Calculated properties

Q: What does binary-encounter-Bethe (BEB) theory on G0W0 levels//ωB97X-D3(BJ) give for gaseous BiPh3 (name: triphenylbismuth) (remark: not checked against measurements)?
A: The Maxwellian EII rate coefficient at kT_e = 2 eV is 2.2e-15 m³/s, the Maxwellian EII rate coefficient at kT_e = 3 eV is 1.5e-14 m³/s, the Maxwellian EII rate coefficient at kT_e = 5 eV is 8.1e-14 m³/s and the Maxwellian EII rate coefficient at kT_e = 10 eV is 3.7e-13 m³/s.